unsupported 6-cation-layer (001) slab cleaved from ferroelectric o-HfO2 (Pca21), polar axis c, 1×2 cell, with 2 × (OH⁻ added on the positive face and H⁺ added on the negative face), doped with 1 Ba for Hf and 1 O vacancy per 52 Å² cell, dopants in the outermost cation layer at the polarization's positive face by LDA on r²SCAN+rVV10 geometries (remark: not checked against measurements) -> solution energy (taking up rock-salt BaO and giving off monoclinic HfO2) -1.888 eV per Ba